Simulation summary

Nb12InPbSi4C6 (space group P-6) was studied in r²SCAN, where its mean linear thermal expansion coefficient at 300 K within the full quasi-harmonic approximation (r2SCAN) equals 6.8 ×10⁻⁶ K⁻¹ and its r²SCAN fraction of the positive part of CTE(300 K) compensated by modes with γi < 0 equals 0.00 %.
CsB4O6 (space group R-3) was studied in r²SCAN, where its mean linear thermal expansion coefficient at 300 K within the full quasi-harmonic approximation (r2SCAN) equals 11.9 ×10⁻⁶ K⁻¹, its r²SCAN fraction of the positive part of CTE(300 K) compensated by modes with γi < 0 equals 7 %, its r²SCAN coefficient of thermal expansion along the direction of lowest expansion at 300 K equals 0.5 ×10⁻⁶ K⁻¹ and its maximum coefficient of linear thermal expansion in any direction at 300 K (r2SCAN) equals 31.5 ×10⁻⁶ K⁻¹.